amorphous InGaZnO4, H on metal at an O vacancy holding one H (charge +1)
functional: r²SCAN
remark: such values missed their lab check, which had only other elements; a learned potential made the glass; some sites aren't minima in HSE06; some sites include a lasting rearrangement of the glass
mean magnitude of the ²H quadrupolar coupling constant C_Q over 48 sites: 0.056 MHz
min. absolute ²H QCC (C_Q, 48 sites): 0.026 MHz
upper end of the range of ²H C_Q magnitudes at 48 sites: 0.076 MHz
spread (1 s.d.) in the absolute value of the nuclear quadrupole coupling constant C_Q of ²H among 48 sites: 0.014 MHz
size of the quadrupole coupling C_Q of ²H (mean over the 4 sites where it's bonded to 1 Ga): 0.072 MHz
size of the quadrupole coupling C_Q of ²H (mean over the 8 sites where it's bonded to 1 Ga and 1 Zn): 0.063 MHz